Simulation summary

Calculations on an ordered monolayer of the silanetriol C12H28O3Si (O-H* + R-Si(OH)3 → O-Si(OH)2R* + H2O, R = dodecyl) on hydroxylated rutile SnO2(110), with 4.7 terminal OH and 4.7 bridging OH per nm² (3.11 molecules per nm², 2 per cell) with rev-vdW-DF2 (remark: this kind of calculation missed its lab check; sensitive to the slab's thickness; such changes were mostly too negative; the silanes aren't cross-linked) yield a WF shift vs. uncoated substrate (flat-band vacuum-level step) of 0.22 eV.

Calculations on an ordered monolayer of the thiol C6H5F9S (R-SH → RS* + ½ H2, R = 1H,1H,2H,2H-perfluorohexyl) on adsorbate-free TiN(100) (2-molecule cell, 3.2 molecules/nm²) with rev-vdW-DF2 (remark: this kind of calculation missed its lab check; such changes were mostly too negative) yield a ΔWF upon coating of 1.98 eV.

With BEEF-vdW on rev-vdW-DF2 geometries, we obtain for an ordered monolayer of the carboxylic acid C5H10O2 (R-COOH → RCOO* + H*, R = butyl, H* on a surface anion) on bare wurtzite ZnO(10-10) (3.98 molecules per nm², 2 per cell) (remark: this kind of calculation missed its lab check; such changes were mostly too negative) a WF shift vs. uncoated substrate (flat-band vacuum-level step) of -0.44 eV.

With optB88-vdW on rev-vdW-DF2 geometries, we obtain for an ordered monolayer of the alkyne C8H6 (Si-H* + R-C≡CH → Si-CH=CHR*, R = phenyl) on Si(110), with one H on each top Si atom (3.19 molecules per nm², 2 per cell) (remark: this kind of calculation missed its lab check; such changes were mostly too negative) a WF shift vs. uncoated substrate (flat-band vacuum-level step) of -0.67 eV.

Calculations on an ordered monolayer of the alcohol C12H26O (R-OH → RO* + ½ H2, R = dodecyl) on pristine Ir(111) (1-molecule cell, 3.93 molecules/nm²) with BEEF-vdW on rev-vdW-DF2 geometries (remark: this kind of calculation missed its lab check; such changes were mostly too negative) yield a ΔWF upon coating of -1.11 eV.

With rev-vdW-DF2, we obtain for an ordered monolayer of the carboxylic acid C13H26O2 (R-COOH → RCOO* + ½ H2, R = dodecyl) on pristine Re(0001) (2-molecule cell, 4.36 molecules/nm²) (remark: this kind of calculation missed its lab check; such changes were mostly too negative) a ΔWF upon coating of -1.73 eV.

Calculations on an ordered monolayer of the amine C12H27N (R-NH2 → RNH2*, R = dodecyl) on bare tetragonal SrTiO3(001), TiO2-ended (3-molecule cell, 4.95 molecules/nm²) with optB88-vdW on rev-vdW-DF2 geometries (remark: this kind of calculation missed its lab check; such changes were mostly too negative) yield a WF shift vs. uncoated substrate (flat-band vacuum-level step) of -2.90 eV.

With rev-vdW-DF2, we obtain for an ordered monolayer of the amine C10H6F17N (R-NH2 → RNH2*, R = 1H,1H,2H,2H-perfluorodecyl) on clean hexagonal La2O3(0001) (2-molecule cell, 3.74 molecules/nm²) (remark: this kind of calculation missed its lab check; such changes were mostly too negative) a WF shift vs. uncoated substrate (flat-band vacuum-level step) of -0.36 eV.

Calculations on an ordered monolayer of the thiol C6H5F9S (R-SH → RS* + ½ H2, R = 1H,1H,2H,2H-perfluorohexyl) on adsorbate-free RuAl(110) (1-molecule cell, 2.66 molecules/nm²) with BEEF-vdW on rev-vdW-DF2 geometries (remark: this kind of calculation missed its lab check; r2SCAN+rVV10's magnetism here may be an artefact; such changes were mostly too negative) yield a ΔWF upon coating of 0.19 eV.

With optB88-vdW on rev-vdW-DF2 geometries, we obtain for an ordered monolayer of the carboxylic acid C7H5F9O2 (R-COOH → RCOO* + ½ H2, R = 1H,1H,2H,2H-perfluorohexyl) on bare Rh(111) (3.22 molecules per nm², 2 per cell) (remark: this kind of calculation missed its lab check; such changes were mostly too negative; noisy by about 0.05 eV) a ΔWF upon coating of 0.59 eV.

Calculations on an ordered monolayer of the amine C8H19N (R-NH2 → RNH2*, R = octyl) on adsorbate-free NiAl(110) (2-molecule cell, 3.46 molecules/nm²) with BEEF-vdW on rev-vdW-DF2 geometries (remark: this kind of calculation missed its lab check; such changes were mostly too negative) yield a ΔWF upon coating of -2.50 eV.

Calculations on an ordered monolayer of the carboxylic acid C13H10O2 (R-COOH → RCOO* + ½ H2, R = biphenyl-4-yl) on pristine Ni(111) (1-molecule cell, 3.21 molecules/nm²) with optB88-vdW on rev-vdW-DF2 geometries (remark: this kind of calculation missed its lab check; such changes were mostly too negative; noisy by about 0.05 eV) yield a ΔWF upon coating of -1.24 eV.

With rev-vdW-DF2, we obtain for an ordered monolayer of the phosphonic acid C11H26NO3P (R-PO(OH)2 → RPO3H* + ½ H2, R = 11-aminoundecyl) on bare Ta(110) (5.21 molecules per nm², 2 per cell) (remark: this kind of calculation missed its lab check; such changes were mostly too negative) a ΔWF upon coating of -3.08 eV.

With optB88-vdW on rev-vdW-DF2 geometries, we obtain for an ordered monolayer of the carboxylic acid C13H23F3O2 (R-COOH → RCOO* + H*, R = 12,12,12-trifluorododecyl, H* on a surface anion) on bare m-HfO2(001) surface (1-molecule cell, 3.79 molecules/nm²) (remark: this kind of calculation missed its lab check; such changes were mostly too negative; the surface may rebuild to a lower form; includes a rearrangement of the surface) a WF shift vs. uncoated substrate (flat-band vacuum-level step) of -0.74 eV.

With BEEF-vdW on rev-vdW-DF2 geometries, we obtain for an ordered monolayer of the aminosilane C12H29NSi (O-H* + R-SiMe2(NMe2) → O-SiMe2R* + HNMe2, R = octyl) on α-quartz SiO2(10-10) with 7.6 vicinal silanols per nm² (2-molecule cell, 2.55 molecules/nm²) (remark: this kind of calculation missed its lab check; such changes were mostly too negative) a WF shift vs. uncoated substrate (flat-band vacuum-level step) of -1.08 eV.

With optB88-vdW on rev-vdW-DF2 geometries, we obtain for an ordered monolayer of the phosphonic acid C4H11O3P (R-PO(OH)2 → RPO3H* + ½ H2, R = butyl) on adsorbate-free TiC(100) (2-molecule cell, 3.06 molecules/nm²) (remark: this kind of calculation missed its lab check; such changes were mostly too negative; noisy by about 0.05 eV) a ΔWF upon coating of -0.12 eV.

Calculations on an ordered monolayer of the sulfonic acid C18H38O3S (R-SO3H → RSO3* + H*, R = octadecyl, H* on a surface anion) on bare m-ZrO2(001) surface (1-molecule cell, 3.73 molecules/nm²) with rev-vdW-DF2 (remark: this kind of calculation missed its lab check; such changes were mostly too negative; the surface may rebuild to a lower form) yield a WF shift vs. uncoated substrate (flat-band vacuum-level step) of -0.93 eV.

With r2SCAN+rVV10 on rev-vdW-DF2 geometries, we obtain for an ordered monolayer of the carboxylic acid C12H22O2 (R-COOH → RCOO* + H*, R = undec-10-enyl, H* on a surface anion) on bare (101)-oriented anatase TiO2 substrate (2-molecule cell, 5.17 molecules/nm²) (remark: this kind of calculation missed its lab check; such changes were mostly too negative) a WF shift vs. uncoated substrate (flat-band vacuum-level step) of -0.33 eV.

Calculations on an ordered monolayer of the phosphonic acid C11H26NO3P (R-PO(OH)2 → RPO3H* + ½ H2, R = 11-aminoundecyl) on bare W(110) (4.72 molecules per nm², 1 per cell) with optB88-vdW on rev-vdW-DF2 geometries (remark: this kind of calculation missed its lab check; such changes were mostly too negative; noisy by about 0.05 eV; its size may be too small, as electrons may leak into the layer) yield a ΔWF upon coating of -3.41 eV.

With BEEF-vdW on rev-vdW-DF2 geometries, we obtain for an ordered monolayer of the sulfonic acid C12H26O3S (R-SO3H → RSO3* + H*, R = dodecyl, H* on a surface anion) on clean rutile GeO2(110) slab (3-molecule cell, 4.2 molecules/nm²) (remark: this kind of calculation missed its lab check; sensitive to the slab's thickness; such changes were mostly too negative; not every molecule is bonded to the surface) a WF shift vs. uncoated substrate (flat-band vacuum-level step) of -1.08 eV.

With r2SCAN+rVV10 on rev-vdW-DF2 geometries, we obtain for an ordered monolayer of C6H6O (R-OH → RO* + H*, R = phenyl, H* on a surface anion) on adsorbate-free GaN(10-10) (1-molecule cell, 3.04 molecules/nm²) (remark: this kind of calculation missed its lab check; such changes were mostly too negative) a WF shift vs. uncoated substrate (flat-band vacuum-level step) of -0.85 eV.

Calculations on an ordered monolayer of the thiol C12H23F3S (R-SH → RS* + H*, R = 12,12,12-trifluorododecyl, H* on a surface anion) on adsorbate-free AlN(10-10) (2-molecule cell, 4.32 molecules/nm²) with rev-vdW-DF2 (remark: this kind of calculation missed its lab check; such changes were mostly too negative) yield a WF shift vs. uncoated substrate (flat-band vacuum-level step) of 1.39 eV.

Calculations on an ordered monolayer of the carboxylic acid C13H10O2 (R-COOH → RCOO* + ½ H2, R = biphenyl-4-yl) on pristine Au(111) (1-molecule cell, 3.43 molecules/nm²) with BEEF-vdW on rev-vdW-DF2 geometries (remark: this kind of calculation missed its lab check; such changes were mostly too negative; without the herringbone reconstruction) yield a ΔWF upon coating of -0.44 eV.

With optB88-vdW on rev-vdW-DF2 geometries, we obtain for an ordered monolayer of the thiol C8H18S (R-SH → RS* + ½ H2, R = octyl) on pristine Pd(111) (2-molecule cell, 4.36 molecules/nm²) (remark: this kind of calculation missed its lab check; r2SCAN+rVV10's magnetism here may be an artefact; such changes were mostly too negative; noisy by about 0.05 eV) a ΔWF upon coating of -1.60 eV.

With rev-vdW-DF2, we obtain for an ordered monolayer of the sulfonic acid C10H5F17O3S (R-SO3H → RSO3* + ½ H2, R = 1H,1H,2H,2H-perfluorodecyl) on pristine Al(111) (1-molecule cell, 2.42 molecules/nm²) (remark: this kind of calculation missed its lab check; such changes were mostly too negative; a thicker slab binds a little more weakly) a ΔWF upon coating of 0.10 eV.

With rev-vdW-DF2, we obtain for an ordered monolayer of the aminosilane C15H36N2Si (O-H* + R-SiMe2(NMe2) → O-SiMe2R* + HNMe2, R = 11-aminoundecyl) on hydroxyl-terminated α-Al2O3(0001) (bridging OH, 15.3 nm⁻²) (2-molecule cell, 2.04 molecules/nm²) (remark: this kind of calculation missed its lab check; such changes were mostly too negative) a WF shift vs. uncoated substrate (flat-band vacuum-level step) of 0.08 eV.

With r2SCAN+rVV10 on rev-vdW-DF2 geometries, we obtain for an ordered monolayer of the alcohol C10H5F17O (R-OH → RO* + ½ H2, R = 1H,1H,2H,2H-perfluorodecyl) on pristine Mo(110) (1-molecule cell, 2.86 molecules/nm²) (remark: this kind of calculation missed its lab check; such changes were mostly too negative) a ΔWF upon coating of -0.74 eV.

Calculations on an ordered monolayer of the carboxylic acid C3H6O2 (R-COOH → RCOO* + ½ H2, R = ethyl) on pristine Ag(111) (1-molecule cell, 4.63 molecules/nm²) with BEEF-vdW on rev-vdW-DF2 geometries (remark: this kind of calculation missed its lab check; such changes were mostly too negative) yield a ΔWF upon coating of 0.08 eV.

With BEEF-vdW on rev-vdW-DF2 geometries, we obtain for an ordered monolayer of the aminosilane C10H12F5NSi (O-H* + R-SiMe2(NMe2) → O-SiMe2R* + HNMe2, R = pentafluorophenyl) on (0001) face of 4H-SiC fully covered with OH, one on each surface Si atom (1-molecule cell, 2.44 molecules/nm²) (remark: this kind of calculation missed its lab check; on the hexagonally stacked one of this polytype's two terraces; such changes were mostly too negative; the uncoated slab has two close forms, which differ in work function) a WF shift vs. uncoated substrate (flat-band vacuum-level step) of 0.82 eV.

With BEEF-vdW on rev-vdW-DF2 geometries, we obtain for an ordered monolayer of the carboxylic acid C8H8O2 (R-COOH → RCOO* + ½ H2, R = benzyl) on pristine Pt(111) (2-molecule cell, 4.28 molecules/nm²) (remark: this kind of calculation missed its lab check; such changes were mostly too negative) a ΔWF upon coating of -1.58 eV.

Calculations on an ordered monolayer of the silanetriol C11H27NO3Si (O-H* + R-Si(OH)3 → O-Si(OH)2R* + H2O, R = 11-aminoundecyl) on β-Si3N4(0001) (6.0 OH/nm², 6.0 NH/nm²) (1-molecule cell, 2 molecules/nm²) with optB88-vdW on rev-vdW-DF2 geometries (remark: this kind of calculation missed its lab check; such changes were mostly too negative; the silanes aren't cross-linked) yield a WF shift vs. uncoated substrate (flat-band vacuum-level step) of -1.36 eV.

With r2SCAN+rVV10 on rev-vdW-DF2 geometries, we obtain for an ordered monolayer of the thiol C12H26S (R-SH → RS* + H*, R = dodecyl, H* on a surface anion) on bare MgO(100) (4.55 molecules per nm², 2 per cell) (remark: this kind of calculation missed its lab check; such changes were mostly too negative; protons moved, so the layer isn't quite the equation's product) a WF shift vs. uncoated substrate (flat-band vacuum-level step) of 0.56 eV.